Calculated properties

With BEEF-vdW, we obtain for RbBe4As3 (P4/mmm) (on the lattice of CsBe4As3) a hole mass (harmonic mean over directions) of 0.272 m_e. Calculations on tetragonal TiTa5Al2 (P-4m2) with vdW-DF2 yield a computed band gap of 0.0 eV. Calculations on monoclinic HfZr3Ni2Ge2Si2 (Cm) (under 5 GPa) with WC yield a density of states within about 0.2 eV of the Fermi level of 0.570 states/eV per atom. Calculations on trigonal LaCu2As2 (P-3m1) with GGA-PBEsol yield a volume of 20 Å³/atom. With SevenNet-0 (machine-learned potential), we obtain for cubic Mn4CoNi7Al4 (P-43m) a lowest optical phonon at the zone centre (negative if imaginary) of 59.09 cm⁻¹. Calculations on cubic AuSnSb (F-43m) with GGA-PBEsol yield a volume of 25 Å³/atom. With MS1, we obtain for SrNiSO6 (P312) a hole mass (harmonic mean over directions) of 2.800 m_e. With HSE, we obtain for CuZnHgBSe4 (I-4) (+0.5% uniaxial strain along [100]) a computed smallest direct gap of 1.296 eV and a hole mass (harmonic mean over directions) of 0.315 m_e. Calculations on trigonal Sn2HfSSe5 (P3m1) with HISS yield a mean electron effective mass of 0.39 m_e. With rev-vdW-DF2, we obtain for Ag2SnCl6 (R-3) a shear modulus (Hill average) of 8.98 GPa, a Young's modulus (Hill average) of 23.25 GPa, an elastic constant C11 of 40.37 GPa, an elastic constant C12 of 19.79 GPa and an elastic constant C13 of 8.65 GPa. Calculations on chalcopyrite cadmium germanium arsenide (I-42d) with optB88-vdW yield a formation energy of -0.1 eV/atom. Measurements on it find a formation enthalpy of -64.8 kJ/mol, or -0.168 eV/atom. With GGA-PBEsol, we obtain for monoclinic Sn2BiGaSe2S3 (Cm) (constrained to the Sn2BiSbSe2S3 lattice) a mean distance to the nearest neighbour of 2.501 Å and a mean distance from the Ga site to its 6 nearest neighbours of 2.735 Å. Calculations on Au2SnSb2 (R-3m) (+3% biaxial strain in the (0001) plane, other dimensions held) with r²SCAN+SOC yield a density of states within about 0.2 eV of the Fermi level of 0.452 states/eV per atom. With PET-MAD-S 1.6 (machine-learned potential), we obtain for Cd5Zn2Se7 (R3m) a volume of 27 Å³/atom. Calculations on monoclinic Si2GeC3 (Cm) (+1.6% (100) biaxial strain) with HSE yield a computed band gap of 2.6 eV. Calculations on trigonal PbZnSeTe (P3m1) with revTPSS yield a volume of 32 Å³/atom.